Calculated properties

PBEsol on rescaled r2SCAN geometries run on Cu₂Al₃ (P-3m1, no. 164), freestanding 1.43 nm thick membrane with (11-20) surface orientation, made, 7 atomic layers, 300 K, current along [1-100] (remark: not checked against measurements) finished: ballistic conductance per width = 9.13 G₀/nm, ballistic conductance per cross-sectional area = 0.493 ×10¹⁵ S/m², ratio to the bulk's ballistic conductance per area = 0.834, ratio to the bulk's conductivity (at the same constant relaxation time) = 0.646
RPBE on rescaled r2SCAN geometries run on TiSi2 (Fddd), free-standing 1.24 nm thick (111) film, with a the shortest axis and c the longest, 20 atomic layers, both faces Si-terminated and cut 0.28 Å above the next Si layer, with 4.4 Cl atoms/nm² adsorbed in an ordered layer on the top face, 300 K, current along [10-1] (remark: not checked against measurements) finished: ballistic conductance per width (Fermi level shifted by -0.2 eV) = 6.30 G₀/nm, ballistic conductance per width (Fermi level shifted by -0.1 eV) = 6.03 G₀/nm, ballistic conductance per width (Fermi level shifted by +0.1 eV) = 5.76 G₀/nm, ballistic conductance per width (Fermi level shifted by +0.2 eV) = 5.67 G₀/nm